r2SCAN+SOC gives electrons in MgHgS2 in P3m1 a Seebeck coefficient at 300 K (doping 1e+18 per cm³) of -259 μV/K, a Seebeck coefficient at 300 K (doping 1e+19 per cm³) of -98 μV/K and a Seebeck coefficient at 300 K (doping 1e+20 per cm³) of -27 μV/K.

r2SCAN+SOC predicts that electron carriers in Ag2CdSiSe2S2 in Fmm2 has a Seebeck coefficient at 300 K (doping 1e+18 per cm³) of -269 μV/K, a Seebeck coefficient at 300 K (doping 1e+19 per cm³) of -104 μV/K and a Seebeck coefficient at 300 K (doping 1e+20 per cm³) of -29 μV/K.

HSE06+SOC gives holes in LuTa3O9 in P21/m a Seebeck coefficient at 300 K (doping 1e+18 per cm³) of 726 μV/K, a Seebeck coefficient at 300 K (doping 1e+19 per cm³) of 528 μV/K, a Seebeck coefficient at 300 K (doping 1e+20 per cm³) of 332 μV/K and a Seebeck coefficient at 300 K (doping 1e+21 per cm³) of 153 μV/K.

HSE06+SOC predicts that electrons in CdIn4As4S in R3m has a Seebeck coefficient at 300 K (doping 1e+18 per cm³) of -125 μV/K and a Seebeck coefficient at 300 K (doping 1e+19 per cm³) of -40 μV/K.